{"formula": "AgTi6Nb3O20", "sg": "C2", "xc": "hybrid DFT (HSE06)", "calculated band gap [eV]": 2.52}
{"formula": "LiCa3C20", "sg": "Pmmm", "xc": "DFT (r2SCAN)", "density [g/cm³]": 2.52, "cohesive energy [eV/atom]": 6.70, "states at Fermi level [per eV per atom]": 0.209}
{"formula": "Zr2CoGa8", "sg": "P4/mmm", "xc": "DFT (r2SCAN)", "net magnetic moment [μB per atom]": 0.00}
{"formula": "CuAlGe2Si4As4", "sg": "C222", "xc": "hybrid DFT (HSE06)", "formation energy [eV per atom]": -0.12}
{"formula": "ZnGa2SnP4", "sg": "P-42m", "xc": "hybrid DFT (HSE06)", "calculated band gap [eV]": 1.54}
{"formula": "(101)-oriented Cu3Mg4Hg4Ga3Te14 surface", "sg": "C222", "xc": "DFT (r2SCAN)", "surface energy [J/m²]": 0.29}
{"formula": "BeF2", "sg": "Cmc21", "experimental value": "BeF2 (amorphous): bulk modulus = 19 GPa (adiabatic)", "xc": "r2SCAN+rVV10", "bulk modulus [GPa]": 31}
{"formula": "Li2MgHfNb2W3O18", "sg": "P3", "xc": "hybrid DFT (HSE06)", "calculated band gap [eV]": 4.58}
{"formula": "BeB2C2", "sg": "Pmmn", "case": "temperature: 300", "xc": "Boltzmann equation in r2SCAN", "mean lattice thermal conductivity in r2SCAN at 300 K [W/(m K)]": 121.8, "lattice thermal conductivity in its worst direction at 300 K by the Boltzmann equation in r2SCAN [W/(m K)]": 41.57, "ratio of the best direction's lattice thermal conductivity to the worst's at 300 K by the Boltzmann equation in r2SCAN": 3.91, "mean width of the phonons, as a share of their frequency, at 300 K by the Boltzmann equation in r2SCAN [%]": 0.43, "share of the lattice thermal conductivity that is tunnelling between modes at 300 K by the Boltzmann equation in r2SCAN [%]": 0.50}
{"formula": "Sc2Te3", "sg": "Fddd", "case": "temperature: 600, bands: hse06, carriers: holes, doping: 19", "xc": "strained cells' levels (r2SCAN, without spin-orbit coupling)", "holes' deformation potential [eV]": 1.8}
{"formula": "(001)-oriented BiRh2AsTe2 surface", "sg": "P2_1", "xc": "r2SCAN+rVV10", "surface energy [J/m²]": 0.97}
{"formula": "CaLu2O4", "sg": "Fd-3m", "case": "temperature: 300", "xc": "DFT (r2SCAN)", "lattice thermal conductivity along c at 300 K by the Boltzmann equation in r2SCAN [W/(m K)]": 14.75}